crystal	symmetry	system	method	result
C10H12N2O8S2	P-1	+2% biaxial strain in the (001) plane	LDA	calculated direct band gap 3.224 eV
Hg1 Pb1 S3 Se1 Zn2	Cm	-	vdW-DF-cx	calculated direct band gap 1.261 eV
Ca3 F2 Sn1	Cmcm	-	PBEsol	calculated direct band gap 1.017 eV
Al4 In1 N2 P3	R3m	-1% biaxial strain in the (0001) plane	B1WC	calculated direct band gap 0.613 eV
Cd2 K2 S1 Se1 Te1	Cm	-	PBEsol0	calculated direct band gap 2.809 eV
GaAl4PAs4	R3m	-	r2SCAN	calculated direct band gap 1.874 eV
C<sub>7</sub>H<sub>10</sub>O<sub>5</sub>	P1	-	HSE06+D3(BJ)	calculated direct band gap 6.700 eV
Br1 Cl5 Cs2 Ni1	I4mm	+2.4% biaxial strain in the (001) plane, other dimensions held	HSE06	calculated direct band gap 1.880 eV; total energy per atom referenced to zero strain 1.985 meV/atom; direction-averaged in-plane stress σ<sub>ip</sub> (positive for tension) 0.483 GPa